Relaxed structures from a DFT study of an O vacancy near the interface of orthorhombic HfO2(100) on amorphous Al2O3

They can include metastable forms and reference structures, such as a clean host or a free molecule. Learned potentials proposed many of the starting structures, and made any amorphous part.

A periodic cell (Al54Hf50O180), relaxed in r2SCAN:
284
Lattice="11.2608 0 0 0.0512 11.2991 0 0 0 24.4026" pbc="T T T"
O 7.092 3.95 0.02
O 6.172 1.591 0.084
O 3.61 8.158 0.11
O 7.472 8.692 0.126
O 4.498 10.738 0.093
O 1.386 3.411 0.161
O 4.671 4.471 0.231
O 8.588 6.105 0.163
O 10.05 10.056 0.37
O 8.965 2.179 0.511
O 11.089 6.467 0.531
O 1.822 10.96 0.536
Hf 6.408 11.06 0.937
Hf 1.902 1.669 1.125
Hf 8.825 4.239 1.138
Hf 4.129 6.375 1.052
Hf 11.061 8.341 1.22
Hf 1.069 5.07 1.416
Hf 9.846 0.624 1.548
Hf 5.519 3.031 1.456
Hf 7.521 7.196 1.502
Hf 3.253 9.7 1.461
O 3.767 1.801 1.816
O 8.153 10.896 1.968
O 10.6 4.03 2.075
O 1.549 8.548 2.066
O 5.907 6.138 2.218
O 9.429 7.901 2.404
O 0.438 1.143 2.488
O 7.301 3.4 2.542
O 2.809 5.622 2.518
O 5.1 10.173 2.458
O 6.054 1.201 2.678
O 3.868 7.959 2.715
O 1.635 3.381 2.764
O 8.343 5.645 2.781
O 10.567 10.215 2.832
O 0.406 6.349 3.13
O 7.097 8.501 3.124
O 2.666 10.87 3.144
O 9.38 1.746 3.23
O 4.884 3.913 3.233
Hf 4.345 0.635 3.708
Hf 8.793 9.621 3.689
Hf 11.116 2.883 3.765
Hf 6.582 5.106 3.847
Hf 2.125 7.397 3.774
Hf 7.535 1.828 4.066
Hf 3.068 4.067 4.106
Hf 9.855 6.337 4.066
Hf 5.32 8.617 4.082
Hf 0.819 10.851 4.094
O 3.164 1.997 4.62
O 0.95 8.807 4.645
O 7.692 11.054 4.62
O 9.962 4.302 4.662
O 5.43 6.568 4.691
O 0.152 1.286 5.118
O 2.409 5.812 5.119
O 9.184 8.076 5.072
O 4.676 10.361 5.106
O 6.912 3.527 5.174
O 5.777 1.294 5.341
O 1.303 3.535 5.382
O 8.061 5.806 5.36
O 3.546 8.089 5.355
O 10.323 10.33 5.398
O 8.789 2.014 5.834
O 4.312 4.272 5.85
O 11.066 6.54 5.823
O 6.582 8.815 5.816
O 2.071 11.04 5.844
Hf 1.945 1.782 6.386
Hf 8.711 4.068 6.395
Hf 4.212 6.337 6.389
Hf 10.966 8.597 6.377
Hf 6.486 10.859 6.369
Hf 9.943 0.609 6.708
Hf 5.476 2.857 6.733
Hf 0.963 5.119 6.715
Hf 7.737 7.387 6.702
Hf 3.253 9.652 6.728
O 6.053 6.215 7.247
O 3.768 1.685 7.283
O 10.534 3.947 7.292
O 1.53 8.525 7.28
O 8.286 10.756 7.29
O 0.471 1.105 7.722
O 2.739 5.632 7.701
O 9.507 7.916 7.743
O 7.25 3.393 7.758
O 5.051 10.156 7.777
O 6.133 1.132 8
O 1.613 3.363 8.025
O 8.425 5.636 7.966
O 3.897 7.907 7.969
O 10.624 10.148 7.992
O 9.379 1.733 8.484
O 4.898 3.944 8.488
O 0.394 6.242 8.454
O 7.163 8.459 8.457
O 2.699 10.738 8.498
Hf 4.381 0.567 9.02
Hf 11.072 2.841 9.025
Hf 6.606 5.127 8.995
Hf 2.125 7.349 8.983
Hf 8.832 9.669 9.045
Hf 3.092 3.99 9.348
Hf 9.851 6.356 9.336
Hf 0.831 10.766 9.281
Hf 7.576 1.835 9.405
Hf 5.373 8.537 9.382
O 5.346 6.49 9.813
O 3.18 1.941 9.907
O 0.932 8.749 9.897
O 7.683 11.102 9.943
O 10.019 4.322 9.978
O 2.429 5.714 10.225
O 0.185 1.188 10.288
O 6.962 3.568 10.355
O 9.261 8.084 10.39
O 8.023 5.851 10.521
O 4.72 10.299 10.476
O 3.507 8.028 10.629
O 10.269 10.38 10.587
O 5.711 1.328 10.673
O 1.3 3.456 10.695
O 6.723 8.841 11.005
O 8.835 2.015 11.156
O 4.325 4.221 11.211
O 11.06 6.572 11.181
O 2.086 10.872 11.171
Hf 1.879 1.55 11.494
Hf 8.597 4.143 11.631
Hf 4.086 6.256 11.601
Hf 11.014 8.705 11.618
Hf 6.49 10.815 11.673
Hf 0.801 5.021 11.886
Hf 7.847 7.386 11.938
Hf 9.973 0.604 12.133
Hf 3.378 9.511 12.081
Hf 5.338 2.736 12.174
O 5.889 6.767 12.333
O 10.405 4.069 12.64
O 8.395 10.622 12.64
O 3.416 1.947 12.719
O 2.366 5.888 12.713
O 1.488 8.489 12.756
O 0.411 1.605 12.907
O 7.093 3.403 12.951
O 8.329 5.689 13.082
O 9.646 8.05 13.089
O 5.183 9.795 13.144
O 11.049 10.299 13.078
O 6.115 0.934 13.166
O 3.808 7.681 13.388
O 7.361 8.226 13.811
O 9.398 1.923 13.894
Al 10.941 2.929 13.927
O 1.375 3.846 13.868
Al 5.609 7.751 13.872
O 2.839 10.413 13.863
Al 2.107 7.132 14.014
Al 8.648 9.487 14.04
O 4.415 3.76 14.116
Al 2.892 2.861 14.152
Al 1.174 9.88 14.166
Al 7.901 2.711 14.336
O 0.318 6.32 14.428
Al 7.679 5.705 14.72
Al 10.151 7.322 14.694
Al 6.377 0.35 14.801
O 5.932 6.05 14.786
Al 4.186 9.936 14.968
Al 4.477 5.138 15.172
O 7.775 10.553 15.208
O 2.762 5.786 15.336
O 1.577 8.388 15.256
O 8.11 4.117 15.402
Al 0.984 4.921 15.377
O 5.222 8.502 15.45
O 9.993 9.005 15.361
O 6.93 1.847 15.466
O 2.309 2.092 15.526
O 10.798 3.806 15.576
O 0.735 10.938 15.601
O 8.897 6.591 15.725
O 4.989 0.004 15.767
Al 1.615 0.895 16.49
O 3.198 9.945 16.487
Al 10.927 9.935 16.564
Al 9.374 3.9 16.652
O 4.467 4.91 16.933
Al 6.187 8.23 16.922
Al 2.193 8.632 16.914
Al 8.077 10.155 16.938
Al 7.279 1.98 17.159
O 1.17 5.213 17.201
O 9.032 2.269 17.275
Al 2.927 5.666 17.437
O 6.703 6.521 17.402
O 9.703 10.8 17.432
Al 4.313 10.99 17.456
Al 8.58 6.752 17.623
O 7.22 0.294 17.706
O 0.414 1.339 17.739
O 3.068 7.384 17.748
O 2.77 0.678 17.834
O 0.706 9.16 17.783
O 6.442 3.237 17.902
Al 5.956 4.886 17.881
O 5.296 9.398 17.887
O 8.988 5.008 17.974
Al 10.009 1.117 18.25
O 10.289 7.135 18.214
Al 0.231 5.84 18.576
O 5.011 0.28 19.005
Al 1.614 1.109 19.143
O 3.097 5.357 19.267
Al 0.038 8.334 19.276
Al 6.858 0.119 19.419
O 1.203 7.002 19.475
O 5.835 4.966 19.64
Al 4.973 9.235 19.578
O 1.655 2.868 19.699
O 7.973 6.787 19.707
Al 3.047 7.247 19.728
O 10.145 2.145 19.76
O 10.816 4.762 19.792
O 3.195 9.204 19.82
O 8.766 0.205 19.934
O 4.97 7.494 19.852
Al 9.012 5.134 19.98
O 0.513 11.163 19.956
O 9.777 8.881 20.117
Al 3.034 3.894 20.204
O 6.778 1.631 20.338
O 4.425 2.844 20.272
O 8.072 3.713 20.315
Al 6.282 6.475 20.326
O 6.418 9.988 20.328
Al 4.405 1.096 20.428
Al 0.08 3.215 20.4
Al 6.234 3.387 20.417
O 2.721 0.589 20.505
Al 8.56 1.994 20.617
Al 10.208 10.562 20.645
Al 2.038 10.235 20.734
O 0.808 8.935 20.964
Al 8.874 7.683 21.144
O 9.269 5.98 21.586
O 3.019 7.17 21.784
O 4.984 0.322 21.944
O 2.516 4.292 21.909
O 7.711 8.701 22.034
O 0.215 2.76 22.105
O 6.388 6.256 22.061
Al 6.309 10.278 22.079
O 6.159 3.521 22.242
O 8.689 2.066 22.391
O 0.466 6.329 22.434
Al 0.286 8.086 22.396
O 2.761 10.092 22.41
O 10.243 10.568 22.394
O 5.269 8.888 22.532
Al 2.131 5.892 22.628
Al 3.571 8.543 22.787
Al 1.79 2.987 22.897
O 9.834 7.984 22.887
Al 3.642 0.159 23.104
Al 6.552 7.774 23.102
Al 7.212 2.49 23.333
Al 10.022 5.994 23.299
O 2.735 1.618 23.399
Al 10.141 2.47 23.408
Al 6.014 4.975 23.379
Al 8.815 9.575 23.391
O 7.407 10.861 23.371
O 10.005 4.22 23.776
O 0.825 8.916 23.818
Al 0.272 10.661 23.791
O 11.126 1.114 24.213
O 5.884 6.672 24.314
O 2.422 5.831 24.356

A periodic cell (Al54Hf50O180, charge +2), relaxed in r2SCAN:
284
Lattice="11.2608 0 0 0.0512 11.2991 0 0 0 24.4026" pbc="T T T"
O 6.185 1.579 0.11
O 7.089 3.96 0.067
O 3.618 8.152 0.12
O 7.461 8.702 0.132
O 4.506 10.71 0.087
O 1.404 3.417 0.166
O 4.666 4.468 0.246
O 8.592 6.116 0.166
O 10.057 10.057 0.357
O 8.922 2.18 0.465
O 11.097 6.471 0.515
O 1.841 10.968 0.515
Hf 6.41 11.05 0.952
Hf 1.911 1.675 1.134
Hf 8.829 4.256 1.148
Hf 4.14 6.371 1.068
Hf 11.065 8.343 1.218
Hf 1.073 5.073 1.423
Hf 9.842 0.633 1.543
Hf 5.526 3.028 1.469
Hf 7.524 7.208 1.512
Hf 3.257 9.701 1.473
O 3.775 1.797 1.825
O 8.16 10.898 1.965
O 10.605 4.02 2.066
O 1.552 8.553 2.062
O 5.91 6.156 2.235
O 9.434 7.909 2.402
O 0.437 1.149 2.482
O 2.811 5.627 2.525
O 5.1 10.179 2.466
O 7.309 3.406 2.566
O 6.059 1.202 2.695
O 3.87 7.964 2.723
O 1.639 3.385 2.767
O 8.347 5.654 2.785
O 10.57 10.228 2.816
O 0.404 6.354 3.123
O 7.102 8.512 3.13
O 2.665 10.881 3.14
O 9.378 1.751 3.221
O 4.891 3.921 3.243
Hf 4.346 0.643 3.714
Hf 8.801 9.633 3.688
Hf 11.116 2.89 3.765
Hf 2.125 7.402 3.775
Hf 6.588 5.111 3.855
Hf 7.535 1.84 4.076
Hf 3.071 4.074 4.108
Hf 9.856 6.347 4.07
Hf 5.324 8.623 4.086
Hf 0.818 10.862 4.084
O 3.165 2.006 4.622
O 0.948 8.818 4.635
O 7.693 11.063 4.622
O 9.959 4.308 4.663
O 5.445 6.577 4.71
O 0.152 1.294 5.117
O 2.413 5.82 5.125
O 9.184 8.085 5.07
O 4.68 10.369 5.112
O 6.912 3.542 5.201
O 5.782 1.307 5.357
O 1.3 3.545 5.38
O 8.068 5.816 5.378
O 3.547 8.096 5.354
O 10.317 10.342 5.382
O 8.793 2.03 5.841
O 11.072 6.55 5.818
O 6.578 8.825 5.833
O 2.07 11.05 5.842
O 4.31 4.278 5.863
Hf 1.949 1.792 6.377
Hf 8.713 4.077 6.4
Hf 4.218 6.345 6.388
Hf 10.965 8.606 6.357
Hf 6.493 10.87 6.366
Hf 9.95 0.619 6.696
Hf 5.482 2.873 6.743
Hf 0.965 5.129 6.707
Hf 7.727 7.394 6.71
Hf 3.256 9.665 6.713
O 3.775 1.697 7.279
O 10.531 3.964 7.297
O 6.053 6.217 7.272
O 1.535 8.534 7.266
O 8.292 10.771 7.287
O 0.473 1.116 7.722
O 2.74 5.643 7.708
O 9.503 7.927 7.731
O 7.263 3.405 7.801
O 5.051 10.178 7.786
O 6.136 1.151 8.028
O 1.613 3.375 8.014
O 8.409 5.654 8.001
O 3.909 7.918 7.962
O 10.641 10.156 7.964
O 9.38 1.731 8.499
O 4.904 3.969 8.508
O 0.392 6.252 8.454
O 7.162 8.488 8.488
O 2.706 10.746 8.502
Hf 4.375 0.596 9.014
Hf 11.077 2.845 9.012
Hf 6.605 5.135 9.019
Hf 2.118 7.379 8.962
Hf 8.863 9.67 9.008
Hf 3.074 4.03 9.325
Hf 9.855 6.35 9.334
Hf 0.832 10.774 9.265
Hf 7.579 1.86 9.409
Hf 5.355 8.599 9.355
O 5.394 6.556 9.837
O 3.182 1.973 9.879
O 0.908 8.755 9.875
O 7.695 11.1 9.941
O 9.999 4.302 9.969
O 2.431 5.757 10.227
O 0.185 1.192 10.293
O 6.922 3.569 10.432
O 9.221 8.074 10.356
O 4.745 10.355 10.509
O 8.046 5.808 10.596
O 3.502 8.108 10.59
O 10.261 10.372 10.565
O 5.721 1.352 10.726
O 1.314 3.481 10.689
O 6.619 8.862 11.111
O 8.802 2.023 11.196
O 4.304 4.273 11.202
O 11.056 6.557 11.187
O 2.093 10.875 11.163
Hf 1.904 1.572 11.463
Hf 4.11 6.331 11.547
Hf 10.999 8.688 11.592
Hf 8.673 4.126 11.664
Hf 6.569 10.889 11.653
Hf 0.851 5.044 11.9
Hf 7.776 7.38 11.904
Hf 10.014 0.577 12.123
Hf 5.398 2.878 12.118
Hf 3.427 9.6 12.058
O 5.941 6.512 12.407
O 3.492 1.917 12.649
O 10.472 4.019 12.612
O 2.439 5.906 12.714
O 1.498 8.477 12.73
O 8.391 10.611 12.683
O 0.451 1.567 12.895
O 9.539 8.076 12.967
O 11.046 10.266 13.046
O 7.117 3.666 13.059
O 6.492 1.246 13.233
O 3.929 7.795 13.226
O 8.605 5.779 13.284
O 5.281 10.279 13.332
O 9.422 1.863 13.839
O 7.255 8.156 13.771
Al 10.968 2.879 13.91
O 1.418 3.804 13.87
O 2.816 10.38 13.862
Al 2.103 7.146 13.963
Al 5.618 7.507 13.963
Al 8.589 9.349 14.021
Al 2.894 2.726 14.126
Al 1.152 9.816 14.129
Al 7.764 2.381 14.163
O 4.421 3.625 14.173
O 0.239 6.276 14.314
Al 9.835 6.976 14.44
Al 6.204 0.094 14.571
Al 7.577 5.343 14.671
O 5.872 5.895 14.869
Al 4.118 9.945 15.001
Al 4.373 5.013 15.189
O 1.633 8.34 15.231
O 7.565 10.252 15.175
Al 0.966 4.935 15.303
O 2.731 5.789 15.265
O 9.874 8.774 15.289
O 2.242 1.879 15.414
O 5.013 8.389 15.413
O 7.974 3.778 15.452
O 10.777 3.8 15.532
O 7.287 1.347 15.552
O 0.665 10.806 15.586
O 4.945 0.033 15.777
O 8.706 6.371 15.772
Al 10.784 9.768 16.446
Al 1.584 0.755 16.484
O 3.156 9.969 16.547
Al 8.144 11.202 16.462
Al 9.364 3.811 16.604
Al 2.151 8.626 16.892
O 4.337 4.869 16.959
Al 7.247 2.152 17.14
O 1.152 5.246 17.149
Al 5.195 7.841 17.081
O 9.662 10.881 17.229
O 9.024 2.225 17.35
Al 2.866 5.683 17.484
O 6.488 6.565 17.482
O 3.372 7.411 17.502
Al 4.326 11.024 17.463
Al 8.489 6.552 17.62
O 0.418 1.305 17.738
O 0.618 9.11 17.705
O 7.117 0.468 17.773
O 2.798 0.727 17.83
O 6.269 3.284 17.819
O 5.37 9.388 17.847
Al 5.802 4.906 17.946
O 8.953 4.878 17.973
O 10.2 7.091 18.205
Al 10.039 1.091 18.336
Al 0.194 5.851 18.516
O 4.967 0.117 19.112
Al 1.628 1.14 19.128
O 1.298 7.062 19.23
Al 11.272 8.328 19.232
O 3.118 5.424 19.298
Al 6.917 0.117 19.451
Al 5.011 9.359 19.566
O 1.686 2.913 19.674
O 5.787 4.947 19.704
O 7.966 6.743 19.66
O 8.855 0.235 19.818
O 10.193 2.195 19.793
O 10.841 4.811 19.788
O 4.989 7.552 19.812
O 3.198 9.197 19.781
Al 3.082 7.285 19.889
O 0.508 11.126 19.908
Al 9.02 5.121 19.997
O 9.764 8.878 20.092
Al 3.07 3.916 20.213
O 4.435 2.819 20.291
O 8.052 3.718 20.307
Al 6.274 6.484 20.326
O 6.521 9.976 20.347
O 6.808 1.621 20.354
Al 0.127 3.267 20.414
O 2.685 0.596 20.511
Al 4.376 1.072 20.464
Al 6.233 3.374 20.511
Al 8.591 2.029 20.613
Al 10.223 10.547 20.634
Al 2.027 10.224 20.711
O 0.822 8.868 20.909
Al 8.879 7.677 21.143
O 9.262 5.978 21.583
O 3.026 7.179 21.788
O 2.553 4.311 21.911
O 4.971 0.291 21.951
O 7.717 8.666 22.046
O 0.26 2.798 22.11
O 6.369 6.247 22.057
Al 6.316 10.275 22.095
O 6.202 3.489 22.303
O 8.734 2.066 22.373
O 0.478 6.333 22.401
Al 0.288 8.092 22.391
O 2.756 10.082 22.384
O 10.27 10.555 22.373
O 5.273 8.877 22.515
Al 2.133 5.892 22.651
Al 3.579 8.559 22.817
Al 1.831 3.002 22.91
O 9.844 7.98 22.876
Al 3.629 0.145 23.123
Al 6.55 7.76 23.108
Al 10.026 6.001 23.307
O 2.759 1.625 23.4
Al 7.306 2.467 23.422
Al 10.174 2.486 23.397
Al 6.019 4.96 23.404
Al 8.814 9.565 23.4
O 7.429 10.863 23.361
O 10.006 4.228 23.775
O 0.838 8.92 23.805
Al 0.282 10.667 23.792
O 11.125 1.122 24.212
O 5.891 6.661 24.321
O 2.425 5.84 24.364

A periodic cell (Al54Hf50O180), relaxed in r2SCAN:
284
Lattice="11.2608 0 0 0.0512 11.2991 0 0 0 24.4026" pbc="T T T"
O 7.099 3.948 0.006
O 6.18 1.591 0.075
O 1.387 3.417 0.134
O 8.591 6.107 0.148
O 3.63 8.153 0.134
O 7.486 8.691 0.145
O 4.507 10.736 0.099
O 4.679 4.469 0.225
O 10.077 10.051 0.382
O 8.99 2.187 0.515
O 11.101 6.453 0.515
O 1.839 10.966 0.541
Hf 6.42 11.062 0.941
Hf 1.905 1.681 1.116
Hf 8.833 4.24 1.124
Hf 4.145 6.367 1.064
Hf 11.074 8.319 1.218
Hf 5.526 3.029 1.449
Hf 1.075 5.065 1.415
Hf 9.858 0.624 1.548
Hf 7.533 7.194 1.509
Hf 3.262 9.703 1.474
O 3.77 1.799 1.811
O 8.162 10.899 1.974
O 10.605 4.028 2.068
O 1.554 8.552 2.072
O 5.914 6.141 2.221
O 9.436 7.899 2.405
O 0.447 1.142 2.484
O 7.305 3.399 2.533
O 2.813 5.62 2.52
O 5.107 10.172 2.465
O 6.057 1.201 2.675
O 3.871 7.956 2.724
O 1.64 3.376 2.752
O 8.351 5.639 2.776
O 10.566 10.221 2.843
O 0.405 6.355 3.117
O 7.102 8.497 3.129
O 9.385 1.746 3.23
O 4.886 3.913 3.226
O 2.671 10.865 3.153
Hf 4.348 0.633 3.711
Hf 8.797 9.622 3.693
Hf 11.118 2.88 3.762
Hf 6.586 5.101 3.847
Hf 2.126 7.397 3.777
Hf 7.538 1.824 4.063
Hf 3.071 4.063 4.103
Hf 9.857 6.334 4.066
Hf 5.324 8.614 4.086
Hf 0.821 10.847 4.096
O 3.163 1.994 4.619
O 0.946 8.804 4.648
O 7.69 11.051 4.625
O 9.964 4.298 4.659
O 5.431 6.563 4.693
O 0.148 1.282 5.114
O 2.405 5.806 5.114
O 9.181 8.071 5.073
O 4.674 10.357 5.11
O 6.91 3.521 5.167
O 5.775 1.289 5.342
O 1.301 3.53 5.375
O 8.061 5.801 5.359
O 3.543 8.084 5.355
O 10.316 10.325 5.403
O 8.786 2.01 5.833
O 4.31 4.266 5.847
O 11.066 6.537 5.818
O 6.579 8.813 5.822
O 2.067 11.037 5.846
Hf 1.937 1.777 6.385
Hf 8.704 4.061 6.394
Hf 4.206 6.332 6.388
Hf 10.955 8.592 6.379
Hf 6.477 10.856 6.374
Hf 9.934 0.603 6.71
Hf 5.468 2.849 6.734
Hf 0.954 5.111 6.712
Hf 7.728 7.379 6.704
Hf 3.248 9.647 6.728
O 6.048 6.206 7.244
O 3.759 1.678 7.286
O 10.525 3.939 7.291
O 1.52 8.524 7.281
O 8.272 10.759 7.303
O 0.459 1.098 7.716
O 7.239 3.386 7.749
O 2.726 5.629 7.69
O 9.494 7.909 7.743
O 5.042 10.15 7.783
O 6.119 1.126 8.013
O 1.604 3.355 8.021
O 8.416 5.625 7.967
O 3.889 7.899 7.96
O 10.606 10.142 7.995
O 0.377 6.233 8.449
O 9.364 1.73 8.487
O 4.887 3.935 8.487
O 7.15 8.451 8.463
O 2.687 10.728 8.497
Hf 4.366 0.558 9.029
Hf 11.061 2.833 9.025
Hf 6.597 5.115 8.993
Hf 2.107 7.342 8.972
Hf 8.816 9.667 9.052
Hf 3.083 3.966 9.349
Hf 9.836 6.351 9.336
Hf 0.819 10.754 9.28
Hf 7.567 1.818 9.415
Hf 5.358 8.529 9.381
O 5.334 6.481 9.805
O 3.155 1.923 9.908
O 0.898 8.737 9.893
O 10.021 4.317 9.995
O 7.665 11.09 9.971
O 2.413 5.695 10.208
O 0.167 1.176 10.273
O 6.966 3.557 10.344
O 9.233 8.076 10.39
O 8.011 5.84 10.523
O 4.698 10.287 10.487
O 3.477 8.015 10.594
O 10.229 10.382 10.597
O 5.694 1.312 10.699
O 1.283 3.438 10.691
O 6.699 8.836 11.022
O 8.823 2.003 11.171
O 4.319 4.196 11.209
O 11.04 6.57 11.171
O 2.052 10.853 11.156
Hf 1.837 1.53 11.495
Hf 8.573 4.13 11.644
Hf 4.06 6.238 11.577
Hf 10.975 8.703 11.615
Hf 6.465 10.805 11.699
Hf 0.762 5.01 11.857
Hf 7.813 7.368 11.939
Hf 3.342 9.486 12.057
Hf 9.936 0.592 12.172
Hf 5.306 2.71 12.201
O 5.861 6.749 12.321
O 3.387 1.917 12.699
O 10.392 4.085 12.66
O 2.336 5.823 12.702
O 1.448 8.464 12.748
O 8.359 10.61 12.725
O 0.365 1.618 12.906
O 7.071 3.37 12.95
O 8.282 5.673 13.084
O 9.601 8.036 13.09
O 11.045 10.298 13.055
O 6.102 0.893 13.219
O 5.147 9.759 13.151
O 3.762 7.646 13.282
Al 5.534 7.763 13.846
O 7.307 8.169 13.848
O 2.797 10.416 13.827
O 9.37 1.957 13.931
Al 10.908 2.95 13.961
O 1.359 3.786 13.958
Al 2.1 7.102 13.981
O 4.415 3.692 14.102
Al 8.599 9.433 14.103
Al 2.881 2.796 14.157
Al 1.142 9.85 14.157
Al 7.867 2.745 14.375
O 0.325 6.332 14.427
Al 7.614 5.801 14.718
Al 10.14 7.304 14.69
O 5.846 6.071 14.786
Al 6.442 0.301 14.853
Al 4.141 10.007 14.932
Al 4.456 5.066 15.152
O 1.651 8.368 15.234
O 2.773 5.748 15.3
O 10.056 8.997 15.324
O 7.743 10.421 15.341
O 7.981 4.184 15.41
Al 0.98 4.936 15.383
O 4.981 8.47 15.401
O 6.984 1.801 15.515
O 2.433 1.922 15.5
O 10.726 3.917 15.601
O 0.735 10.907 15.596
O 8.87 6.618 15.721
O 5.063 11.294 15.774
Al 1.759 0.749 16.496
O 3.134 10.067 16.491
Al 9.266 4.087 16.643
Al 10.915 9.938 16.571
O 4.474 4.822 16.922
Al 2.229 8.648 16.872
Al 5.236 7.845 17.024
Al 8.122 10.019 17.099
Al 7.321 1.952 17.211
O 9.052 2.399 17.247
O 1.234 5.249 17.201
Al 2.984 5.651 17.443
O 6.471 6.583 17.424
O 9.758 10.902 17.439
O 3.416 7.406 17.463
Al 4.375 11.006 17.463
O 0.551 1.345 17.702
Al 8.466 7.066 17.681
O 7.276 0.268 17.785
O 0.74 9.14 17.753
O 5.303 9.386 17.84
O 2.89 0.729 17.897
Al 5.997 4.859 17.872
O 6.438 3.188 17.958
O 8.779 5.167 17.97
Al 10.127 1.252 18.068
O 10.328 7.115 18.31
Al 0.296 5.865 18.576
O 5.039 0.136 19.093
Al 1.687 1.122 19.161
O 3.166 5.402 19.277
O 1.375 7.06 19.321
Al 0.095 8.345 19.28
Al 6.948 0.08 19.505
O 5.876 4.991 19.634
Al 5 9.346 19.564
O 10.159 2.071 19.698
O 1.673 2.888 19.7
O 10.811 4.731 19.691
O 7.939 6.895 19.703
O 4.975 7.555 19.836
O 3.212 9.206 19.801
Al 8.996 5.179 19.887
Al 3.117 7.272 19.912
O 0.579 11.146 19.975
O 9.851 8.907 20.146
O 8.706 0.159 20.159
O 4.447 2.849 20.242
Al 3.062 3.907 20.199
O 6.766 1.641 20.332
O 8.125 3.707 20.288
Al 6.284 6.519 20.31
Al 4.469 1.102 20.449
Al 0.064 3.194 20.354
Al 6.27 3.4 20.377
O 6.477 9.933 20.364
O 2.772 0.604 20.546
Al 8.572 1.975 20.618
Al 2.068 10.239 20.745
Al 10.238 10.598 20.66
O 0.897 8.867 20.957
Al 8.889 7.718 21.113
O 9.302 6.01 21.515
O 3.073 7.156 21.816
O 2.533 4.297 21.903
O 5.035 0.315 21.965
O 6.393 6.272 22.046
O 0.209 2.76 22.069
O 7.753 8.707 22.071
Al 6.361 10.261 22.105
O 6.173 3.536 22.214
O 8.696 2.079 22.391
O 0.491 6.341 22.404
Al 0.293 8.104 22.405
O 2.798 10.085 22.414
O 10.335 10.535 22.408
Al 2.141 5.882 22.65
O 5.304 8.885 22.561
Al 3.609 8.553 22.827
Al 1.789 2.976 22.869
O 9.857 7.968 22.919
Al 3.67 0.166 23.102
Al 6.585 7.765 23.115
Al 7.206 2.495 23.311
Al 10.024 6.001 23.267
O 2.745 1.618 23.388
Al 10.148 2.475 23.404
Al 6.023 4.979 23.365
Al 8.847 9.564 23.416
O 7.449 10.861 23.4
O 10.008 4.23 23.751
O 0.862 8.906 23.832
Al 0.309 10.657 23.811
O 11.143 1.119 24.21
O 5.897 6.662 24.312
O 2.433 5.835 24.366
